DFT results

## trigonal HfPt3Se5Te3 (space group P3m1, No. 156), neutral V_Se (site 2 of 5), 36-site supercell
r2SCAN+D3(BJ) results
D(E) averaged from about 0.4 eV below to about 0.4 eV above EF: 0.312 states/eV per atom

## orthorhombic GdLa3O (gadolinium lanthanum oxide) (space group Cmmm, No. 65)
r²SCAN results
D(E) averaged from about 0.4 eV below to about 0.4 eV above EF: 0.876 states/eV per atom
maximum spin magnetic moment on a single atom: 8.021 μB

## A15 Zr3Au (space group Pm-3n, No. 223)
PBEsol results
D(E) averaged from about 0.4 eV below to about 0.4 eV above EF: 1.034 states/eV per atom

## orthorhombic Cu3SbS4 (space group Pmn2_1, No. 31), P_S (site 2 of 3), sublattice concentration 1/16
LDA results
D(E) averaged from about 0.4 eV below to about 0.4 eV above EF: 0.316 states/eV per atom

## tetragonal ordered SrPd2P1.5Sb0.5 (space group P-4m2, No. 115), neutral Sb_i, 30-site supercell
r²SCAN results
D(E) averaged from about 0.4 eV below to about 0.4 eV above EF: 0.342 states/eV per atom

## tetragonal ZrCoCu2 intermetallic (space group I4/mmm, No. 139), neutral Co_Cu, 36-site supercell
HSE06 results
D(E) averaged from about 0.4 eV below to about 0.4 eV above EF: 0.240 states/eV per atom

## monoclinic Pd3Au2AgSn6 intermetallic (space group C2/m, No. 12), Cd_Sn (next to 2 Ag, 1 Au and 3 Pd), sublattice concentration 1/18
MS-B86bl results
D(E) averaged from about 0.4 eV below to about 0.4 eV above EF: 0.364 states/eV per atom

## tetragonal CaPd2SiP (space group I4mm, No. 107), neutral Si_Pd, 25-site supercell
HSE06 results
D(E) averaged from about 0.4 eV below to about 0.4 eV above EF: 0.279 states/eV per atom

## monoclinic ordered NbAs0.25P0.75 (space group Cm, No. 8), neutral As_P (site 5 of 6), 32-site supercell
HSE03 results
D(E) averaged from about 0.4 eV below to about 0.4 eV above EF: 0.179 states/eV per atom

## cubic MnPdCu4 intermetallic (space group F-43m, No. 216)
PBEsol results
D(E) averaged from about 0.4 eV below to about 0.4 eV above EF: 0.489 states/eV per atom
spin polarization ratio near the Fermi energy: -18.46 %
maximum spin magnetic moment on a single atom: 3.928 μB

## CaMg8Pd4 (space group C2/m), Eu substituting for Ca, 1 in 4
r²SCAN results
D(E) averaged from about 0.4 eV below to about 0.4 eV above EF: 0.487 states/eV per atom
spin polarization ratio near the Fermi energy: 19.28 %
total spin moment per cell: 7.721 μB
maximum spin magnetic moment on a single atom: 6.954 μB

## fluorite-type PtSn2, Mo_Sn, sublattice concentration 1/16
PBEsol results
D(E) averaged from about 0.4 eV below to about 0.4 eV above EF: 0.431 states/eV per atom
spin polarization ratio near the Fermi energy: 6.65 %
total spin moment per cell: 1.173 μB
maximum spin magnetic moment on a single atom: 0.843 μB

## triclinic KOsOCl4 (space group P-1, No. 2)
r2SCAN+D3(BJ) results
D(E) averaged from about 0.4 eV below to about 0.4 eV above EF: 0.439 states/eV per atom
spin polarization ratio near the Fermi energy: -53.57 %
maximum spin magnetic moment on a single atom: 0.665 μB

## tetragonal Ba2MgPd4In3 intermetallic (space group P-4m2, No. 115), neutral Mg_Pd (site 1 of 3), 30-site supercell
r²SCAN results
D(E) averaged from about 0.4 eV below to about 0.4 eV above EF: 0.542 states/eV per atom

## tetragonal Ta5VSn2 intermetallic (space group P-4m2, No. 115), Sb_Sn, sublattice concentration 1/8
HSE06 results
D(E) averaged from about 0.4 eV below to about 0.4 eV above EF: 0.778 states/eV per atom

## tetragonal Ta3Mo5 intermetallic (space group I4mm, No. 107), neutral V_Mo (site 4 of 4), 32-site supercell
PBEsol results
D(E) averaged from about 0.4 eV below to about 0.4 eV above EF: 0.662 states/eV per atom

## rhombohedral ZnWF6 (zinc tungsten fluoride) (space group R-3, No. 148), Nb_W, sublattice concentration 1/4
OFR2 results
D(E) averaged from about 0.4 eV below to about 0.4 eV above EF: 0.997 states/eV per atom

## Hf3Zr4TaN8 (space group R-3m), Na substituting for Zr (site 1 of 2), 1 in 8
PBEsol results
D(E) averaged from about 0.4 eV below to about 0.4 eV above EF: 0.288 states/eV per atom

## cubic Cu3AlTe4 (copper aluminum telluride) (space group P-43m, No. 215), Sn_Al, sublattice concentration 1/4
r²SCAN results
D(E) averaged from about 0.4 eV below to about 0.4 eV above EF: 0.483 states/eV per atom

## triclinic Nb2Mo2O9N (space group P1, No. 1), near configuration
r²SCAN results
D(E) averaged from about 0.4 eV below to about 0.4 eV above EF: 0.200 states/eV per atom
pair interaction energy E_int (negative values indicate attraction): -0.871 eV

## monoclinic Sc2TaB2 (scandium tantalum boride) (space group C2/c, No. 15)
HSEsol results
D(E) averaged from about 0.4 eV below to about 0.4 eV above EF: 0.506 states/eV per atom

## L11 PtCu, Li_Cu, sublattice concentration 1/16
r²SCAN results
D(E) averaged from about 0.4 eV below to about 0.4 eV above EF: 0.478 states/eV per atom

## rhombohedral Au5Sn intermetallic (space group R32, No. 155), Cu_Au (next to 10 Au and 2 Sn), sublattice concentration 1/20
LDA results
D(E) averaged from about 0.4 eV below to about 0.4 eV above EF: 0.285 states/eV per atom

## Pd13Al9 (space group P-3m1), Sn substituting for Al (site 1 of 3), 1 in 18
r2SCAN+rVV10 results
D(E) averaged from about 0.4 eV below to about 0.4 eV above EF: 0.294 states/eV per atom